crystal  symmetry  system  method  result
Pt<sub>8</sub>GeSi<sub>7</sub>  No. 6  +1.2% biaxial strain in the (001) plane  DFT-PBE  first-shell Si bond distance (max.) 2.954 Å; out-of-plane strain normal to (001) -1.080 %
MoW<sub>2</sub>NbSi<sub>8</sub>  No. 65  +1.5% biaxial strain in the (100) plane  DFT-r2SCAN  first-shell Si bond distance (max.) 2.696 Å; out-of-plane strain normal to (100) -0.475 %
Ru5NiGe3Si3  Imm2  -  DFT-r2SCAN  first-shell Si bond distance (max.) 3.013 Å
Sn<sub>2</sub>GeSiO<sub>8</sub>  No. 47  +1% biaxial strain in the (100) plane  DFT-r2SCAN  first-shell Si bond distance (max.) 1.965 Å; out-of-plane strain normal to (100) -0.664 %
Ni<sub>8</sub>Ge<sub>3</sub>Si<sub>5</sub>  No. 6  -1.5% biaxial strain in the (001) plane  DFT-PBEsol  first-shell Si bond distance (max.) 2.686 Å; out-of-plane strain normal to (001) 1.562 %
Ni<sub>2</sub>CoIrSi<sub>4</sub>  No. 6  +2.4% biaxial strain in the (001) plane  DFT-PBEsol  first-shell Si bond distance (max.) 2.775 Å; out-of-plane strain normal to (001) -2.344 %
Ti<sub>2</sub>HfSiO<sub>8</sub>  No. 6  +1.5% uniaxial strain along [010]  DFT-r2SCAN  first-shell Si bond distance (max.) 1.915 Å; ⟨ε<sub>⊥</sub>⟩ -0.457 %
Zr2TaNbSi4  P2/m  -2% biaxial strain in the (100) plane  DFT-r2SCAN  first-shell Si bond distance (max.) 2.670 Å; out-of-plane strain normal to (100) 2.473 %
TiSi  No. 65  at 2.5 GPa  DFT-PBEsol  first-shell Si bond distance (max.) 2.773 Å; volume change -1.683 %
PdPtSi<sub>2</sub>  No. 31  +3% uniaxial strain along [010]  DFT-r2SCAN  first-shell Si bond distance (max.) 2.860 Å; ⟨ε<sub>⊥</sub>⟩ -0.936 %
Sc<sub>2</sub>GeSiO<sub>7</sub>  No. 8  -0.8% biaxial strain in the (001) plane  DFT-PBEsol  first-shell Si bond distance (max.) 1.661 Å; out-of-plane strain normal to (001) 0.822 %
HfZrTi2Si8  Cm  +1.6% biaxial strain in the (001) plane  DFT-PBE  first-shell Si bond distance (max.) 3.122 Å; out-of-plane strain normal to (001) -1.106 %